{"formula": "intermetallic TaZn2Ga", "sg": "P4/mmm, no. 123", "xc": "r²SCAN", "permittivity at 633 nm (ε1)": 9.6, "permittivity at 633 nm (ε2)": 14}
{"formula": "lanthanum palladium germanide La4Pd12Ge", "sg": "Im-3m, no. 229", "xc": "r²SCAN", "permittivity at 633 nm (ε1)": 9.5, "permittivity at 633 nm (ε2)": 15}
{"formula": "Ta3CS3", "sg": "P2_1/m, no. 11", "xc": "r²SCAN", "permittivity at 633 nm (ε1)": 9.8, "permittivity at 633 nm (ε2)": 19}
{"formula": "intermetallic CaMg5In6", "sg": "Immm, no. 71", "xc": "r²SCAN", "permittivity at 633 nm (ε1)": -20, "permittivity at 633 nm (ε2)": 19}
{"formula": "CaCuAl", "sg": "Pbcm", "xc": "r²SCAN", "permittivity at 633 nm (ε1)": -11, "permittivity at 633 nm (ε2)": 14}
{"formula": "CaGa", "sg": "Pnma", "xc": "r²SCAN", "permittivity at 633 nm (ε1)": -3.9, "permittivity at 633 nm (ε2)": 14}
{"formula": "Sc2Ir2GaAl3", "sg": "Cm", "xc": "r²SCAN", "permittivity at 633 nm (ε1)": -2.5, "permittivity at 633 nm (ε2)": 17}
{"formula": "intermetallic LaPt4Zn2Al", "sg": "R-3m, no. 166", "xc": "r²SCAN", "permittivity at 633 nm (ε1)": -10, "permittivity at 633 nm (ε2)": 19}
{"formula": "intermetallic Zr4MnRu3", "sg": "P4/mmm, no. 123", "xc": "r²SCAN", "permittivity at 633 nm (ε1)": 3.1, "permittivity at 633 nm (ε2)": 22}
{"formula": "intermetallic Au8Zn", "sg": "Immm, no. 71", "xc": "r²SCAN", "permittivity at 633 nm (ε1)": -13, "permittivity at 633 nm (ε2)": 3.3}
{"formula": "Sc2AuAlC", "sg": "P4/mmm", "xc": "r²SCAN", "permittivity at 633 nm (ε1)": -1.2, "permittivity at 633 nm (ε2)": 13}
{"formula": "TbAl2Si2", "sg": "P-3m1", "xc": "r²SCAN", "permittivity at 633 nm (ε1)": 6.7, "permittivity at 633 nm (ε2)": 15}
{"formula": "intermetallic La2Pd3PtIn2", "sg": "P3m1, no. 156", "xc": "r²SCAN", "permittivity at 633 nm (ε1)": -4.4, "permittivity at 633 nm (ε2)": 8.1}
{"formula": "Y3RuZn", "sg": "Fmmm", "xc": "r²SCAN", "permittivity at 633 nm (ε1)": -0.68, "permittivity at 633 nm (ε2)": 18}
{"formula": "Lu2Ir2O7", "sg": "Fd-3m", "xc": "r²SCAN", "permittivity at 633 nm (ε1)": 4.1, "permittivity at 633 nm (ε2)": 0.12}
{"formula": "intermetallic Mn2CrGa", "sg": "P4/mmm, no. 123", "xc": "r²SCAN", "permittivity at 633 nm (ε1)": -1.1, "permittivity at 633 nm (ε2)": 15}